Calculations on silicon-doped Hf0.75Zr0.25O2 in the polar Pca2_1 phase, Si on 3.12% of cation sites (mechanically free, single Hf23Zr8SiO64 SQS, monodomain, long axis as 1, polarization as 3, sign of P taken from the fluorite reference) with DFT (r2SCAN) (remark: not checked against measurements) yield a piezoelectric constant e33 of -1.54 C/m², a piezoelectric constant e31 of -2.28 C/m², a piezoelectric constant e32 of -1.53 C/m², a piezoelectric constant e15 of -0.52 C/m² and a piezoelectric constant e24 of 0.87 C/m². Calculations on wurtzite ZnO with 8.33% Be on the cation sublattice ((0001) film, +3% biaxial strain, one Zn44Be4O48 SQS, single-domain) with r²SCAN+rVV10 (remark: not checked against measurements) yield a piezoelectric constant e33 of 1.81 C/m², a piezoelectric constant e31 of -0.42 C/m², a piezoelectric constant e15 of -0.38 C/m² and a piezoelectric constant e31,f of a clamped film of -1.55 C/m². Calculations on polar orthorhombic (Pca21) Hf0.5Zr0.5O2 with Y on 9.38% of the cation sites and V on 9.38% of the cation sites (stress-free, one quasi-random Hf13Zr13Y3V3O64 cell, single domain, axis 1 the long one and 3 along the polarization as counted from fluorite) with DFT (PBEsol) (remark: not checked against measurements; the polar phase is strongly distorted; functionals disagree widely) yield a piezoelectric constant e33 of -2.02 C/m². Calculations on polar orthorhombic (Pca21) Hf0.5Zr0.5O2 with Ba on 6.25% of the cation sites and W on 6.25% of the cation sites (stress-free, one quasi-random Hf14Zr14Ba2W2O64 cell, single domain, axis 1 the long one and 3 along the polarization as counted from fluorite) with r²SCAN+rVV10 (remark: not checked against measurements) yield a piezoelectric constant e33 of -2.34 C/m², a piezoelectric constant e31 of -3.19 C/m², a piezoelectric constant e32 of -2.10 C/m², a piezoelectric constant e15 of -0.45 C/m² and a piezoelectric constant e24 of 0.66 C/m². With DFT (PBEsol), we obtain for (Ca, Ti)-codoped w-Al0.67Sc0.33N with Ca on 8.33% and Ti on 8.33% of cation sites (zero external stress, random alloy modelled by one Al24Sc16Ti4Ca4N48 SQS, no domain walls) (remark: not checked against measurements; functionals disagree widely) a piezoelectric constant e33 of 3.32 C/m². Calculations on polar orthorhombic (Pca21) HfO2 with Sr on 3.12% of the cation sites and W on 3.12% of the cation sites (stress-free, one quasi-random Hf30SrWO64 cell, single domain, axis 1 the long one and 3 along the polarization as counted from fluorite) with r²SCAN+rVV10 (remark: not checked against measurements) yield a piezoelectric constant e33 of -1.51 C/m², a piezoelectric constant e31 of -2.03 C/m², a piezoelectric constant e32 of -1.52 C/m², a piezoelectric constant e15 of -0.27 C/m² and a piezoelectric constant e24 of 0.66 C/m². Calculations on polar orthorhombic (Pca21) HfO2 with Ho on 6.25% of the cation sites and compensating vacancies on 1.56% of the O sites (mechanically free, single Hf30Ho2O63 SQS, monodomain, long axis as 1, polarization as 3, sign of P taken from the fluorite reference) with hybrid DFT (HSE06) (remark: not checked against measurements) yield a piezoelectric constant e33 of -1.21 C/m², a piezoelectric constant e31 of -1.63 C/m², a piezoelectric constant e32 of -1.34 C/m², a piezoelectric constant e15 of -0.27 C/m² and a piezoelectric constant e24 of 0.51 C/m². Calculations on polar orthorhombic (Pca21) ZrO2 with Al on 6.25% of the cation sites and H on 3.12% of the anion sites (mechanically free, single Zr30Al2O62H2 SQS, monodomain, long axis as 1, polarization as 3, sign of P taken from the fluorite reference) with hybrid DFT (HSE06) (remark: not checked against measurements) yield a piezoelectric constant e33 of -1.70 C/m², a piezoelectric constant e31 of -1.90 C/m², a piezoelectric constant e32 of -1.72 C/m², a piezoelectric constant e15 of -0.31 C/m² and a piezoelectric constant e24 of 0.68 C/m².